Formula	Space group	System	Functional	Remark	VBM depth below vacuum [eV]	experiment
Mg5S3Se2	#8	(010) face, 4.1 Å slab	GGA-PBEsol	-	6.6	-
CrSBr	#59	sheet, 1 layer thick	r2SCAN+rVV10	-	6.6	-
YAlO3	#167	(11-20) face, 8.0 Å slab	RPBE	-	6.2	-
Mg4SeTe3	P3m1	(11-20) surface, 11.3 Å film	DFT-LDA	-	6.1	-
YAl2N3	#11	(100) face, 11.1 Å slab	GGA-PBEsol	-	2.9	-
TiAsCl	-	sheet	GGA-PBEsol	doubtful	5.0	-
Cu2SO4	Fddd	sheet, 3 layers	vdW-DF2	-	5.7	-
Ga5PAs4	R3m	(11-20) surface, 4.0 Å film	GGA-PBE	-	5.3	-
zinc-blende SnC	F-43m	(110) surface, 5.4 Å film, hydrogen-capped	GGA-PBEsol	-	4.7	-
HfPtS4	#10	sheet, 3-layer stack	PBE+D3(BJ)	doubtful: the cells may differ in a second way, such as a distortion that only some of them made, so their differences needn't come from the stated change	6.0	-
B1 RbF	-	(001) face, 11.5 Å slab	GGA-PBEsol	-	5.7	-
Ca2SbCl	P3m1	(11-20) surface, 6.9 Å film	DFT-LDA	-	4.0	-
wurtzite ZnSe	#186	(10-10) face, 10.4 Å slab	GGA-PBEsol	-	5.7	ZnSe (F-43m): ionisation energy = 6.7 eV (approximate)
LiI	#186	(10-10) face, 15.8 Å slab	GGA-PBE	-	6.6	LiI (Fm-3m): ionisation energy = 7.3 eV (photoemission threshold)
Ge2Sb2Se5	P-3m1	sheet, 2 layers	DFT-LDA	-	5.2	-
cinnabar-type HgSe	-	(10-10) face, 13.5 Å slab	DFT-LDA	-	6.0	HgSe (F-43m): ionisation energy = 5.8 eV (photoelectric threshold)